| Compound | Symmetry | System | Method | Volume [Å³/atom] |
|---|---|---|---|---|
| Ta2Pt3Te5 | Pnma | no spin | r2SCAN+rVV10 | 25 |
| HgLu2O6Si | P-1, #2 | - | r2SCAN+rVV10 | 13 |
| Zr4AlSb5 | P21 | - | r2SCAN+rVV10 | 23 |
| FMg2Se4V | P21/m, #11 | - | r2SCAN+rVV10 | 20 |
| Sr3RhO5 (strontium rhodium oxide) | Pmc21, #26 | - | r²SCAN | 16 |
| Ba2Al2O3(O2)2 | C2 | no spin | r²SCAN | 16 |
| Cs2Au3SnBi intermetallic | R3m, #160 | - | r²SCAN | 38 |
| Y2FeC (yttrium iron carbide) | C2/m, #12 | - | r²SCAN | 20 |
| WO3(N2O4) | P-1 | - | r2SCAN+rVV10 | 13 |
| MnNbN | P4/nmm | - | GGA-PBEsol | 11 |
| Hf3Fe2CuSn3 intermetallic | P-62m, #189 | - | r²SCAN | 18 |
| Ba3MgTe4 (barium magnesium telluride) | P63/mmc, #194 | - | r²SCAN | 39 |